Calculated properties

Formula  System  Functional  Remark  Result
bare Mo(110)  surface Mo atom (bonded to 10 Mo, and to Cl of the adsorbate; level with the adsorbate-free surface's top heavy atom; one of 7 alike) beside reacted SiCl4 (split into ClSi (on Mo) and 3 × Cl (on Mo)), coverage 0.89 per nm²  r²SCAN+rVV10  other products may be lower  shortest Mo-Mo bond distance 2.57 Å; Mo-Mo bond length (max) 3.17 Å; Mo(surface)-Cl(adsorbate) bond distance 2.57 Å
adsorbed CH₂CHCHCHO on Ir(211)  -  RPBE//rev-vdW-DF2  the same calculation in rev-vdW-DF2 missed its lab check  E_f [CH₄(g)/H₂O(g)/H₂(g) reference] 3.73 eV
C54-Si₂Ti  Au substitutional on Ti (Au_{Ti})  r2SCAN  not checked against measurements  algebraically smallest eigenvalue of P_ij, the elastic dipole tensor (positive if the crystal expands) 0.4 eV; P_2, elastic dipole tensor eigenvalue with P_1 ≤ P_2 ≤ P_3 (positive for expansion) 2.6 eV; largest principal value of the elastic dipole tensor (positive for lattice expansion) 6.8 eV
amorphous indium gallium oxide with an atomic In:Ga ratio of 3:1  In atom (bonded to 5 O; 3.76 Å from the defect) at an O vacancy (charge 0; the missing O was bonded to 4 In; nearest metals In at 1.9 Å, In at 2.1 Å, In at 2.3 Å, In at 3.0 Å and Ga at 3.2 Å)  r2SCAN  not checked against measurements; a learned potential made the glass; it may ionize in a larger cell; with the core hole its sign may differ  initial-state chemical shift of the In 1s binding energy from its mean in the defect-free film 0.10 eV; initial-state indium 1s core-electron binding energy minus that of the same atom without the defect -0.03 eV